Computed values

Sc$_2$Si$_2$O$_7$ (110) with a Cr (110) overlayer by r²SCAN+rVV10 (remark: this method failed a lab check: a work of adhesion's change between two substrates) => reversible work per unit area to separate the interface into two free surfaces 1.49 J/m2, W$_{ad}$ (capped at 2γ_metal) 1.49 J/m2, contact angle 122 degrees
I41/amd Sn(100) on Pm-3m Ti3InN(110) by r²SCAN+rVV10 => work per unit area to separate the interface into two free surfaces 3.10 J/m2, shortest interatomic distance across the interface 2.79 Å, contact potential difference (CPD) 0.590 eV
trigonal MgI$_2$ (0001)/rock-salt MgO (100) by r²SCAN+rVV10 => work per unit area to separate the interface into two free surfaces 0.258 J/m2, shortest interatomic distance across the interface 3.49 Å, interface dipole barrier 0.0179 eV
cubic KMgF$_3$ (100)/tetragonal AlGaAs$_2$ (100) [zincblende (110)], lattice match 4 by r²SCAN+rVV10 => work per unit area to separate the interface into two free surfaces 0.470 J/m2, shortest interatomic distance across the interface 1.88 Å, interface dipole barrier -0.802 eV
hexagonal BN (0001)/cubic ScN (100) by r²SCAN+rVV10 => work per unit area to separate the interface into two free surfaces 0.425 J/m2, shortest interatomic distance across the interface 3.27 Å, interface dipole barrier -0.365 eV
Ia-3 Pr2O3(100) on Pnma La2TiO5(010) by r²SCAN+rVV10 => work per unit area to separate the interface into two free surfaces 1.74 J/m2, shortest interatomic distance across the interface 2.28 Å, interface dipole barrier -2.64 eV
rhombohedral MgCN$_2$ (11$\bar{2}$0)/rhombohedral CaPtF$_6$ (10$\bar{1}$1) by r²SCAN+rVV10 => work per unit area to separate the interface into two free surfaces 0.852 J/m2, shortest interatomic distance across the interface 2.03 Å, interface dipole barrier 0.0202 eV
R-3m As(0001) on P-3m1 MgBr2(0001) by r²SCAN+rVV10 (remark: this method failed a lab check: work of separation) => work per unit area to separate the interface into two free surfaces 0.233 J/m2
hexagonal Hf (10$\bar{1}$0)/bcc Ra (100) by r²SCAN+rVV10 => work per unit area to separate the interface into two free surfaces 1.61 J/m2, shortest interatomic distance across the interface 3.34 Å, contact potential difference (CPD) 1.68 eV
Fm-3m NaH(100) on P-3m1 BaMg2Bi2(10-11) by r²SCAN+rVV10 => work per unit area to separate the interface into two free surfaces 0.367 J/m2, shortest interatomic distance across the interface 1.97 Å, interface dipole barrier -1.25 eV
P63/mmc MoTe2(0001) on F-43m CdTe(111)A, fit 2 by r²SCAN+rVV10 => work per unit area to separate the interface into two free surfaces 0.301 J/m2, shortest interatomic distance across the interface 3.45 Å, interface dipole barrier -0.273 eV
hexagonal Si$_3$N$_4$ (10$\bar{1}$0)/tetragonal Ba$_2$SnO$_4$ (001) by r²SCAN+rVV10 => work per unit area to separate the interface into two free surfaces 2.06 J/m2, shortest interatomic distance across the interface 1.62 Å, interface dipole barrier 4.23 eV
P63/mmc Li3As(0001) on P63/mmc MoSe2(0001) by r²SCAN+rVV10 => work per unit area to separate the interface into two free surfaces 0.399 J/m2, shortest interatomic distance across the interface 2.58 Å, interface dipole barrier -1.12 eV
Im-3m V(100) on P4/mmm PdHg(101), fit 2 by r²SCAN+rVV10 => work per unit area to separate the interface into two free surfaces 3.18 J/m2, shortest interatomic distance across the interface 2.52 Å, contact potential difference (CPD) -0.808 eV
P63/mmc MnSb(10-10) on Fm-3m TiN(100) by r²SCAN+rVV10 => work per unit area to separate the interface into two free surfaces 0.816 J/m2, shortest interatomic distance across the interface 2.94 Å, contact potential difference (CPD) 1.87 eV
tetragonal Cs$_2$HgO$_2$ (001)/cubic SrZrO$_3$ (100), lattice match 4 by r²SCAN+rVV10 => work per unit area to separate the interface into two free surfaces 0.500 J/m2, shortest interatomic distance across the interface 2.08 Å, interface dipole barrier -2.05 eV
rock-salt LiH (100)/monoclinic Bi$_2$In$_4$S$_9$ (101), lattice match 2 by r²SCAN+rVV10 => work per unit area to separate the interface into two free surfaces 0.241 J/m2, shortest interatomic distance across the interface 2.58 Å, interface dipole barrier -0.282 eV
F-43m AlAs(110) on Pmc21 AlGaN2(100) [wurtzite (11-20)] by r²SCAN+rVV10 => work per unit area to separate the interface into two free surfaces 1.41 J/m2, shortest interatomic distance across the interface 1.84 Å, interface dipole barrier 0.114 eV
cubic HfRu (110)/hexagonal Hf (0001) by r²SCAN+rVV10 => work per unit area to separate the interface into two free surfaces 4.19 J/m2, shortest interatomic distance across the interface 2.63 Å, contact potential difference (CPD) -0.133 eV
Pm-3m ScAl3(110) on F-43m LiAlGe(110) by r²SCAN+rVV10 (remark: this method failed a lab check: work of separation) => work per unit area to separate the interface into two free surfaces 1.88 J/m2
Fddd Sc2S3(001) on Fd-3m Si(110) by r²SCAN+rVV10 => work per unit area to separate the interface into two free surfaces 1.44 J/m2, shortest interatomic distance across the interface 2.25 Å, interface dipole barrier -1.00 eV
ZrSi2-type HfGe$_2$ (021)/hexagonal Cr$_2$AlC (0001) by r²SCAN+rVV10 => work per unit area to separate the interface into two free surfaces 3.87 J/m2, shortest interatomic distance across the interface 2.30 Å, contact potential difference (CPD) -0.0456 eV
tetragonal BaCu$_2$O$_2$ (001)/cubic InP (100) by r²SCAN+rVV10 => work per unit area to separate the interface into two free surfaces 1.67 J/m2, shortest interatomic distance across the interface 2.01 Å, interface dipole barrier -0.902 eV
cubic LaH$_2$ (110)/TiSi$_2$ (111) [Fddd], lattice match 2 by r²SCAN+rVV10 => work per unit area to separate the interface into two free surfaces 1.63 J/m2, shortest interatomic distance across the interface 1.64 Å, contact potential difference (CPD) -2.80 eV
tetragonal Cu$_2$CdSnS$_4$ (103)/monoclinic Ca$_3$V$_2$O$_8$ (201) by r²SCAN+rVV10 => work per unit area to separate the interface into two free surfaces 0.815 J/m2, shortest interatomic distance across the interface 2.03 Å, interface dipole barrier 1.00 eV
Pd(001) on Ga2O3(0001) (corundum structure) by r²SCAN+rVV10 (remark: this method failed a lab check: a work of adhesion's change between two substrates) => reversible work per unit area to separate the interface into two free surfaces 1.49 J/m2, W$_{ad}$ (capped at 2γ_metal) 1.49 J/m2, contact angle 107 degrees
orthorhombic Rb$_2$S$_3$ (010)/cubic PrN (100) by r²SCAN+rVV10 => work per unit area to separate the interface into two free surfaces 0.492 J/m2, shortest interatomic distance across the interface 3.25 Å, interface dipole barrier -0.0652 eV
Fm-3m SrO(100) on P63mc InN(10-10) by r²SCAN+rVV10 => work per unit area to separate the interface into two free surfaces 1.32 J/m2, shortest interatomic distance across the interface 2.21 Å, interface dipole barrier -2.12 eV
monoclinic HfS$_3$ (001)/trirutile Bi$_2$MgO$_6$ (110) by r²SCAN+rVV10 => work per unit area to separate the interface into two free surfaces 0.676 J/m2, shortest interatomic distance across the interface 1.56 Å, interface dipole barrier -2.24 eV
Fm-3m Na2S(111) on Pnnm FeAs2(010) by r²SCAN+rVV10 => work per unit area to separate the interface into two free surfaces 0.302 J/m2, shortest interatomic distance across the interface 2.85 Å, interface dipole barrier -1.28 eV
Cmcm NbB(010) on Cmcm Nb2B3(010) by r²SCAN+rVV10 => work per unit area to separate the interface into two free surfaces 7.11 J/m2, shortest interatomic distance across the interface 2.56 Å, contact potential difference (CPD) -0.0191 eV
I4/mcm Ta5Si3(110) on P61 In2Se3(10-10) by r²SCAN+rVV10 (remark: this method failed a lab check: work of separation) => work per unit area to separate the interface into two free surfaces 2.40 J/m2